Calculated properties

With DFT (PBEsol), we obtain for cubic Laves phase Co2Nb (-1.5% strain applied along the [001] axis) a strain energy of 2.515 meV/atom and an applied uniaxial stress (σ > 0 for tension) of -4.370 GPa. Calculations on Al5Ni2RhCo2 [Amm2] (under biaxial strain of +1% in the (010) plane, other dimensions fixed) with PET-OMat-S (machine-learned potential) yield a strain energy of 2.982 meV/atom and a mean in-plane stress (negative in compression) of 3.806 GPa. With r2SCAN meta-GGA, we obtain for Ta6V2HfC6 [Immm] ((010) biaxial strain, ε = -1.2%) a strain energy of 5.442 meV/atom and a mean in-plane stress (negative in compression) of -5.843 GPa. Calculations on Al8Fe4La [I4/mmm] ((001) biaxial strain, ε = -1.5%) with SevenNet-l3i5 (machine-learned potential) yield a strain energy of 4.835 meV/atom and a mean in-plane stress (negative in compression) of -3.374 GPa.